1. PrYO2Te (space group P4/nmm), temperature: 300: Boltzmann equation in r2SCAN κ_l,avg (300 K, phonon BTE, r2SCAN) 4.27 W/m·K, lattice thermal conductivity along the least conductive direction at 300 K (r2SCAN) 1.51 W/m·K, r2SCAN anisotropy ratio (max/min) of the lattice thermal conductivity κ_L at 300 K 3.7, mean relative phonon linewidth at 300 K (r2SCAN) 2.3 %, off-diagonal share of the lattice thermal conductivity at 300 K from r2SCAN Boltzmann transport 4 %